First-principles data

β-Si$_{3}$N$_{4}$(0001) slab with 6.0 NH$_{2}$ and 6.0 NH surface sites per nm², reaction N-H* + GeMe4 → N-GeMe3* + CH4 (first ligand exchange), lateral cell size 1.50 nm² | r²SCAN+rVV10 | H-C distance at the transition state (a bond that the reaction forms) 1.75 Å | Ge-N distance at the transition state (a bond that the reaction forms) 2.03 Å | N-H distance at the transition state (a bond that the reaction breaks) 1.10 Å | Ge-C distance at the transition state (a bond that the reaction breaks) 2.57 Å | lower bound on the transition state's imaginary frequency 342 cm-1